Q: What does HSE give for a Ca substitutional (site 2 of 2) in 4H-elemental silver (on 1 of 36 sublattice sites) (remark: doubtful)?
A: The ΔE_sub is -0.62 eV.

Q: What does GGA-PBEsol give for N substituting for C in Ti2GaC in R3m (1 in 7)?
A: The ΔE_sub is -2.22 eV.

Q: What does PBEsol+D3 give for a C dopant on a N site (site 2 of 5) in In₃Ga₃N₅As in P3m1, no. 156 (on 1 of 20 sublattice sites) (remark: doubtful: it includes the strain energy of another functional's geometry)?
A: The ΔE_sub is 2.67 eV.

Q: What does HSE give for a Hg dopant on an Au site in fischesserite (Ag₃AuSe₂) (on 1 of 4 sublattice sites) (remark: doubtful: it includes the strain energy of another functional's geometry)?
A: The ΔE_sub is 0.96 eV.

Q: What does optPBE-vdW give for In substituting for Mg in half-Heusler MgNiSb in F-43m (1 in 8)?
A: The ΔE_sub is 0.75 eV.

Task: estimate the PET-OMat-S (machine-learned potential) result for a Fe dopant on a Pt site in ZrPtIn₅ in P4/mmm, no. 123 (on 1 of 4 sublattice sites).
Answer: ΔE_sub 1.40 eV

Task: estimate the GGA-PBEsol result for a S dopant on an O site in delafossite silver aluminum oxide in R3̄m, no. 166 (on 1 of 26 sublattice sites) (remark: doubtful: the cell isn't fully relaxed).
Answer: ΔE_sub 3.78 eV

Q: What does r²SCAN+SOC give for a Si dopant on a C site in Ti₄AuZnC₂ in P6̄m2, no. 187 (on 1 of 8 sublattice sites) (remark: doubtful: it includes the strain energy of another functional's geometry)?
A: The ΔE_sub is 3.58 eV.

Q: What does AM05 give for a S dopant on a Se site in MgCd₃SeTe₃ in Amm2, no. 38 (on 1 of 4 sublattice sites) (remark: doubtful: it includes the strain energy of another functional's geometry)?
A: The ΔE_sub is 0.06 eV.

Q: What does optB88-vdW give for Hf substituting for Nb in NbVSb4 in Cm (1 in 6) (remark: doubtful: it includes the strain energy of another functional's geometry)?
A: The ΔE_sub is -0.44 eV.

Task: estimate the GGA-PBEsol result for a Rb dopant on a K site (site 2 of 2) in K₂PbHgCl₆ in R3, no. 146 (on 1 of 6 sublattice sites).
Answer: ΔE_sub -0.05 eV

Q: What does r²SCAN give for a Zn dopant on an Al site (next to 2 Al, 4 B and 8 Fe) in Fe₄Al₃B₂ in P4/mmm, no. 123 (on 1 of 12 sublattice sites)?
A: The ΔE_sub is 1.65 eV.

Q: What does vdW-DF2 give for Hf substituting for Y in Y2ScTe2 in P4/mbm (1 in 12)?
A: The ΔE_sub is 1.68 eV.

Q: What does GGA-PBEsol give for a Ba dopant on a Sr site in Sr₂IrAuC in P4/mmm, no. 123 (on 1 of 12 sublattice sites)?
A: The ΔE_sub is 0.22 eV.

Q: What does DFT-LDA give for a N dopant on a P site in Sc₆P₂Te₃S in P1̄, no. 2 (on 1 of 6 sublattice sites) (remark: doubtful: it includes the strain energy of another functional's geometry)?
A: The ΔE_sub is -0.22 eV.

Task: estimate the rVV10 result for a Sc dopant on an In site in β-indium monoselenide (on 1 of 16 sublattice sites).
Answer: ΔE_sub -1.48 eV

Q: What does PET-OMat-S+D3(BJ) (machine-learned potential) give for Sb substituting for Ti in TiSnSe4 in P-3m1 (1 in 6)?
A: The ΔE_sub is 2.58 eV.

Task: estimate the r²SCAN result for a Cl dopant on a Se site (next to 3 Cd and 1 Ga) in AgCd₂GaS₂Se₂ in Cm, no. 8 (on 1 of 8 sublattice sites).
Answer: ΔE_sub 0.07 eV

Q: What does r²SCAN give for an Al dopant on a Pt site in YPtCuGa₂ in P4/nmm, no. 129 (on 1 of 6 sublattice sites)?
A: The ΔE_sub is 1.58 eV.

Q: What does HSE give for As substituting for Se (site 2 of 4) in TlSbSe2 in P1 (1 in 24)?
A: The ΔE_sub is 1.59 eV.

Q: What does BLYP give for a Pt dopant on a Ni site in Ti₅Ni₄P₄ in P1̄, no. 2 (on 1 of 8 sublattice sites) (remark: doubtful: it includes the strain energy of another functional's geometry)?
A: The ΔE_sub is 0.33 eV.

Task: estimate the r²SCAN result for Ru substituting for Fe (10-fold site) in Fe2Te in P-3m1 (1 in 16) (remark: doubtful: it includes the strain energy of another functional's geometry).
Answer: ΔE_sub 0.38 eV

Q: What does GGA-PBEsol give for a Cu dopant on a Pt site in MnPt₂Ag in P2/m, no. 10 (on 1 of 16 sublattice sites)?
A: The ΔE_sub is 0.49 eV.

Task: estimate the HSE result for a Tl dopant on a Cd site in Cd₂HgO₃ in R3̄m, no. 166 (on 1 of 8 sublattice sites) (remark: doubtful: it includes the strain energy of another functional's geometry).
Answer: ΔE_sub 1.31 eV

Task: estimate the TM result for In substituting for Pt (next to 6 Te) in mitrofanovite Pt3Te4 in R-3m (1 in 12) (remark: doubtful: it includes the strain energy of another functional's geometry).
Answer: ΔE_sub 0.93 eV

Task: estimate the GGA-PBEsol result for a Te dopant on a Se site (5-fold site) in CaY₂Se₄ in P2/m, no. 10 (on 1 of 16 sublattice sites).
Answer: ΔE_sub 0.92 eV

Q: What does HSE give for a Ni dopant on a Ta site in ditantalum silicide in I4/mcm, no. 140 (on 1 of 16 sublattice sites)?
A: The ΔE_sub is 1.48 eV.

Task: estimate the AM05 result for a Bi dopant on a Sb site in La₃Co₃Sb in P6₃/m, no. 176 (on 1 of 4 sublattice sites) (remark: doubtful: it includes the strain energy of another functional's geometry).
Answer: ΔE_sub 0.51 eV

Q: What does HSE give for a Ga dopant on a Pb site in zero-dimensional perovskite tetracesium lead hexabromide (on 1 of 4 sublattice sites)?
A: The ΔE_sub is 1.46 eV.

Q: What does r²SCAN+SOC give for Sr substituting for Ca in Ca2In8Sn in Cmmm (1 in 6) (remark: doubtful: it includes the strain energy of another functional's geometry)?
A: The ΔE_sub is 0.11 eV.

Task: estimate the AM05 result for a Sb dopant on a Te site in Mg₂SiTe₄ in I4̄2m, no. 121 (on 1 of 20 sublattice sites) (remark: doubtful: it includes the strain energy of another functional's geometry).
Answer: ΔE_sub 1.59 eV

Q: What does AM05 give for a Ti dopant on a Ba site in Ba₂CuO₃ in Immm, no. 71 (on 1 of 10 sublattice sites) (remark: doubtful: it includes the strain energy of another functional's geometry)?
A: The ΔE_sub is -0.14 eV.